DFT results

We ran optB88-vdW on SrPd2SnAs in Fmm2 and found that its density of states within about 0.4 eV of the Fermi level is 0.462 states/eV per atom.